Computed values

* CaIrNiP2 (I-4m2), Te_P, site fraction 1/10: rVV10 near-Fermi-level density of states (DOS, window half-width ≈ 0.4 eV) 0.485 states/eV per atom
* IrPtGe (F-43m), Pd substituting for Pt, 1 in 8: DFT-PBEsol near-Fermi-level density of states (DOS, window half-width ≈ 0.4 eV) 0.344 states/eV per atom
* MgHf12Al3 (P4/mmm), neutral Mg_Al (site 1 of 2), supercell of 32 atoms: TM near-Fermi-level density of states (DOS, window half-width ≈ 0.4 eV) 0.806 states/eV per atom
* FeCoHfSi2 (I-4m2): rVV10 near-Fermi-level density of states (DOS, window half-width ≈ 0.4 eV) 0.543 states/eV per atom
* Li2ScMnS4 (P2/m), Cd_Sc, site fraction 1/4: DFT-PBEsol near-Fermi-level density of states (DOS, window half-width ≈ 0.4 eV) 0.244 states/eV per atom, DOS spin polarization near EF 60.48 %, total spin moment per cell 14.99 Bohr magnetons, highest spin magnetic moment among all atomic sites 3.441 Bohr magnetons
* Zr6AuGa (Pm-3): r2SCAN+D3(BJ)-ATM near-Fermi-level density of states (DOS, window half-width ≈ 0.4 eV) 0.848 states/eV per atom
* Sr2CaAg2Al7 (C2/m): r2SCAN+D4 near-Fermi-level density of states (DOS, window half-width ≈ 0.4 eV) 0.380 states/eV per atom
* Zr3IrRhAuZn3 (P3): DFT-PBEsol near-Fermi-level density of states (DOS, window half-width ≈ 0.4 eV) 0.594 states/eV per atom